Calculated properties

PET-OMAD-S (machine-learned potential) run on Ta4CdC3 (No. 194) finished: isotropic shear modulus μ (Hill approximation) = 109.1 GPa, VRH Young's modulus = 275.7 GPa, elastic constant C11 = 367.0 GPa, elastic constant C12 = 118.1 GPa, elastic constant C13 = 123.3 GPa, elastic constant C33 = 290.2 GPa
hybrid DFT (HSE06) run on BeHg3S4 (No. 160) finished: V/N = 23.0 Å³/atom
SevenNet-l3i5 (machine-learned potential) run on Sr2RhCdN (No. 123), under uniaxial strain of -2% in the [001] direction finished: energy relative to the unstrained structure = 3.197 meV per atom, longitudinal stress in uniaxial tension (+) or compression (−) = -2.281 GPa
PET-OMat-S (machine-learned potential) run on CaTlInPbCl6 (No. 146) (remark: without LO-TO splitting) finished: highest Γ-point phonon frequency = 231 1/cm
SevenNet-l3i5 (machine-learned potential) run on Cu3ZnTe4 (No. 215) finished: formation energy per atom = -0.10 eV per atom
DFT (LDA) run on Mg6CdAl (P4/mmm) finished: mean density of states in a window of roughly ±0.2 eV centred on E_F = 0.395 states/eV per atom
DFT-PBEsol run on RuZn (No. 221) (remark: doubtful) finished: total magnetic moment per atom = 0.38 μB per atom
DFT-PBEsol run on VFeCoSi (No. 93) finished: formation energy per atom = -0.44 eV per atom
TM run on rutile molybdenum(IV) oxide (No. 136), (110) plane strained biaxially by +0.75% finished: mean density of states in a window of roughly ±0.2 eV centred on E_F = 0.227 states/eV per atom, spin polarization near E_F = 92.79 %, highest spin moment of any atom = 1.823 Bohr magnetons
HSE06+D3 run on ZrS2I2 (No. 2), (001) plane strained biaxially by +1.5% finished: unit-cell parameter a = 7.277 angstrom, b = 7.294 angstrom, c-axis length = 8.024 angstrom, crystal density = 4.185 g/cc, mean nearest-neighbor separation = 2.518 angstrom, shortest center-to-vertex distance in the Zr coordination polyhedron = 2.583 angstrom
PET-OMat-S (machine-learned potential) run on ScHfTi2N4 (No. 10) finished: formation energy per atom = -1.85 eV per atom
DFT (r2SCAN) run on Ca3SiO5 (C3S) (No. 140) finished: formation energy per atom = -3.27 eV per atom [experiment: Ca3SiO5 (phase not stated): formation enthalpy = -2929.2 kJ/mol (single crystal, 298 K)]
DFT (r2SCAN) run on FeNiPt6 (No. 139) finished: crystal density = 18.46 g/cc, mean nearest-neighbor separation = 2.654 angstrom, unit-cell parameter a = 3.887 angstrom, c-axis length = 15.30 angstrom, ⟨d_NN⟩ (Ni site, 12-fold coordination) = 2.664 angstrom
rev-vdW-DF2 run on α-NbO2 (I41/a), +1% biaxial strain in the (001) plane finished: energy relative to the unstrained structure = 2.552 meV per atom, average of the two in-plane principal stresses (tension taken as positive) = 3.375 GPa
DFT-PBEsol run on Mg3Zn3S4Se2 (No. 156), under uniaxial strain of +1% in the [1-100] direction finished: V/N = 22.0 Å³/atom
MS2 run on CoAl5 (No. 123) finished: mean density of states in a window of roughly ±0.2 eV centred on E_F = 0.370 states/eV per atom